Calculations on cubic Fr3AlF6 (space group Fm-3m, #225) with r2SCAN yield an electron density-of-states effective mass of 0.37 m0, an effective density of states at the conduction band edge at room temperature of 5.7e+18 cm⁻³, an energy of the next conduction band above the lowest one of 1.46 eV and an energy spacing of the two uppermost valence bands of 0.00 eV. Calculations on monoclinic Ce6Ru2Pb (space group C2/m, #12) with r2SCAN yield a calculated band gap with SOC of 0.00 eV. Calculations on hexagonal DyPt2In (space group P63/mmc, #194) with r2SCAN yield a bulk elastic modulus of 137 GPa. Calculations on orthorhombic Ca2La3Mg3 (space group Immm, #71) with r2SCAN yield a site-resolved magnetic moment (Ca) of 0.12 μB. With r2SCAN, we obtain for tetragonal ordered Mg0.2Cd0.8O (space group I-4, #82) a ratio of bulk to shear moduli (K/G) of 5.17, a v_l of 4.81 km/s, a transverse sound velocity of 1.89 km/s, a mean acoustic wave velocity of 2.14 km/s, a Debye temperature T_D of 256 K and a minimum lattice thermal conductivity of 0.78 W/m·K. Calculations on hexagonal HfCrP (space group P-62m, #189) with r2SCAN yield an elastic stiffness constant C11 of 302 GPa, an elastic stiffness constant C12 of 91.1 GPa, an elastic stiffness constant C13 of 108 GPa, an elastic stiffness constant C33 of 280 GPa and an elastic stiffness constant C44 of 133 GPa. Calculations on tetragonal CdO (space group I4/mcm, #140) with r2SCAN with spin–orbit coupling yield a spin-orbit-induced spin splitting in the valence band of 0.00 meV, a k-linear spin-splitting coefficient of the valence band of 0.00 eV Å, a CB spin splitting of 0.00 meV and a spin-splitting parameter α of the conduction band of 0.00 eV Å. With r2SCAN, we obtain for tetragonal RaPm2PdO5 (space group P4/mbm, #127) a nearest-neighbour bond length d(Pd–O) of 2.01 Å, a nearest-neighbour bond length d(Pm–O) of 2.32 Å and a nearest-neighbour bond length d(Ra–O) of 2.97 Å. Calculations on monoclinic Na2LaPuO6 (space group P21/c, #14) with r2SCAN yield a hole effective mass m_h* at 10° to the [10−1] axis of 4.7 m0, a hole mass along the b-axis of 7.6 m0 and an effective mass of holes at 26° to the ab-plane normal of 8.0 m0. Calculations on monoclinic C20H14F2N2 (space group P21/c, #14) with r2SCAN+rVV10 yield a hull distance of 282 meV atom⁻¹, an E_coh of 5.29 eV per atom and a mass per unit volume of 1.45 g/cm³. Calculations on tetragonal Zr4MnCu (space group P4/mcc, #124) with r2SCAN yield an absolute value of eQV_zz/h at the manganese nucleus of 9.73 MHz, a highest Mn NQR frequency of 2.92 MHz, an EFG V_zz (Cu) of 1.49 ×10²¹ V/m², a Cu quadrupolar asymmetry parameter η_Q of 0.00, an absolute value of eQV_zz/h at the copper nucleus of 7.92 MHz and a highest Cu NQR frequency of 3.96 MHz. With r2SCAN, we obtain for cubic MnNiSn (space group F-43m, #216) a formation energy of -0.20 eV per atom.